DFT results

Formula, Space group, Functional, Reflectance (450 nm) [%], Reflectance (550 nm) [%], Reflectance (633 nm) [%], Reflectance (650 nm) [%]
HfZn3, P63/mmc, DFT (r2SCAN), 51, 54, 57, 57
intermetallic Ti2IrCu, P4/mmm, DFT (r2SCAN), 43, 48, 51, 51
ordered TiIrCuGa0.5Al0.5, P-4m2, DFT (r2SCAN), 43, 51, 54, 55
Sc2Pt4GeSi, Amm2, DFT (r2SCAN), 53, 50, 49, 48
UNH, R-3m, DFT (r2SCAN), 21, 18, 19, 18
intermetallic SrCdInGa2, I-4m2, DFT (r2SCAN), 57, 61, 57, 56
Hf2RhAu, C2/m, DFT (r2SCAN), 43, 52, 56, 57
Ti4Rh3Zn, P4/mmm, DFT (r2SCAN), 48, 50, 50, 51
Cu3Au-type MnZn3, -, DFT (r2SCAN), 59, 60, 61, 61
intermetallic HfTiNi, Cmcm, DFT (r2SCAN), 51, 56, 57, 59
intermetallic Sr3Rh2Ga4, C2/m, DFT (r2SCAN), 48, 54, 57, 56
FeCo2AlC (iron cobalt aluminum carbide), P4/mmm, DFT (r2SCAN), 42, 47, 51, 52
CaMo6Se8 (calcium molybdenum selenide), R-3, DFT (r2SCAN), 39, 44, 38, 38
intermetallic YAgAu2Al2, P-3m1, DFT (r2SCAN), 48, 54, 68, 69
Pd5P (palladium phosphide), C2/m, DFT (r2SCAN), 50, 55, 60, 61
intermetallic Rh2AuAl, P4/mmm, DFT (r2SCAN), 58, 56, 57, 57